## decomposition of adsorbed CH₃C(CH₃)(O)NC(CH₃)N to adsorbed CH₃C(CH₃)O and adsorbed CH₃C(N)N on the Cu(111) surface
rev-vdW-DF2 results
remark: this method missed its lab check; the top lies below the separated reactants or products
reaction barrier measured from the adsorbed reactant: 0.97 eV

## the reaction Al(Me-amd)* → Al* + Me-amd* on Al-terminated θ-CuAl2(001), Me-amd: N,N'-dimethylacetamidinate
rev-vdW-DF2 results
remark: this method missed its lab check
reaction barrier measured from the adsorbed reactant: 0.37 eV

## the reaction cyclo[CH2CH2CH2CHCH2CH2CHCH]* → cod* + H* on Ir(111), cod: 1,5-cyclooctadiene
optB88-vdW//rev-vdW-DF2 results
remark: the same calculation in rev-vdW-DF2 missed its lab check
reaction barrier measured from the adsorbed reactant: 0.85 eV

## the reaction Mo(CO)5* → Mo(CO)4* + CO* on Si-terminated tetragonal MoSi2(112)
rev-vdW-DF2 results
remark: this method missed its lab check
reaction barrier measured from the adsorbed reactant: 0.38 eV

## NH₂* → NH* + H* on Mo(321)
rev-vdW-DF2 results
remark: this method missed its lab check
reaction barrier measured from the adsorbed reactant: 1.03 eV

## the reaction CH3CO* → CH3C* + O* on Co/Si-terminated CoSi2(110)
r2SCAN+rVV10//rev-vdW-DF2 results
remark: the same calculation in rev-vdW-DF2 missed its lab check
reaction barrier measured from the adsorbed reactant: 0.64 eV

## ring opening of adsorbed cyclo[CCCH₂CH₂CCCHCH] to CCH₂CH₂CCCHCHC* on Ru(0001)
optB88-vdW//rev-vdW-DF2 results
remark: the same calculation in rev-vdW-DF2 missed its lab check
reaction barrier measured from the adsorbed reactant: 0.61 eV

## the reaction Ti(NH2)Br3* → Ti(NH)Br3* + H* on N/Ti-terminated TiN(100)
r2SCAN+rVV10//rev-vdW-DF2 results
remark: the same calculation in rev-vdW-DF2 missed its lab check
reaction barrier measured from the adsorbed reactant: 1.38 eV